DFT results

Mg1 Zn1 (Pmma); PBE; volume 18.0 Å³/atom
Ba3 Ca1 F8 (Pm-3m); PBE; lowest optical phonon at the zone centre (negative if imaginary) -33.74 cm⁻¹; mean electronic relative permittivity 2.330; long-wavelength refractive index (mean over directions) 1.526; birefringence (extraordinary less ordinary index) 0.000
Ge2 Ni3 Pd1 Si2 (Pm); PBEsol; density of states within about 0.2 eV of the Fermi level 0.298 states/eV per atom
LiCuH2 (I-42d); MACE-MPA-0 (machine-learned potential) (remark: without LO-TO splitting); top optical phonon 1372 cm-1
HfC (hafnium carbide) (P6_3mc); MS2; calculated band gap 0.90 eV
C1 Ge2 Pb2 Ta1 (P3m1); PET-OMAD-S (machine-learned potential) (remark: doubtful: it relaxed to a cell whose proportions differ from the given one's by over 8%; without LO-TO splitting); top optical phonon 499 cm-1
Hf1 O8 Si3 (P3m1); LDA; calculated smallest direct gap 4.424 eV
I2 Li4 Se2 Sr1 (P4/mmm), +1% uniaxial strain along [110]; PBEsol; mean transverse strain -0.268 %